Simulation summary

Sn4GeC3 (P-43m)
functional: PET-MAD-S 1.6 (machine-learned potential)
energy of formation: 0.77 eV/atom

ordered W₀.₅Mo₀.₅Se₂ (Pmma), 2D sheet, N = 4 layers
functional: PBE+D3(BJ)
cleavage energy: 0.60 J/m2

indium monoantimonide (InSb), (110)-oriented surface, 13.8 Å thick
functional: LDA
ionization energy: 4.61 eV
expt.: ionisation energy 4.77 eV (single crystal, (110) face, photoelectric threshold)

B20 NiSi (P213), neutral H interstitial, 32-atom cell, Si-rich
functional: SevenNet-l3i5 (machine-learned potential)
defect formation energy: 1.04 eV